Cu3Au-type Mn3Ge, -0.8% biaxial strain in the (111) plane by LAK => net spin moment 2.4 μB/atom [lab value: unstrained Mn3Ge (D0_22, I4/mmm): saturation moment per atom 0.23 μB (298 K, composition Mn3.4Ge)]
ordered W0.75Mo0.25S2 (#44), at 2 GPa by DFT (LDA) => direction-averaged hole mass mh (harmonic mean) 0.573 m_0